Relaxed structures from a DFT study of the gas-phase abstraction WCl5 + GeH3 → WCl4 + GeH3Cl

They can include metastable forms and fragments. Learned potentials proposed many of the starting structures.

The products' complex (5 Cl, 1 Ge, 3 H and 1 W atoms, triplet), relaxed in ωB97X-D3(BJ):
10
pbc="F F F"
W -0.013 0.92 1.434
Cl -0.067 -1.499 0.426
Cl 0.301 -0.22 3.357
Cl -2.101 1.101 0.584
Cl 1.715 1.251 -0.002
Cl 0.057 3.002 2.353
Ge 0.022 -1.165 -1.752
H -0.801 -2.329 -2.302
H 1.5 -1.258 -2.112
H -0.612 0.197 -1.986

The reactants' complex (5 Cl, 1 Ge, 3 H and 1 W atoms, triplet), relaxed in ωB97X-D3(BJ):
10
pbc="F F F"
W -0.468 0.846 -0.441
Cl -0.986 -0.775 -1.939
Cl 1.781 0.564 -0.968
Cl -0.6 2.7 -1.694
Cl -2.684 1 0.165
Cl 0.139 1.683 1.577
Ge 0.624 -1.762 1.032
H -0.593 -0.775 0.733
H 1.06 -2.462 -0.26
H 1.727 -1.02 1.796
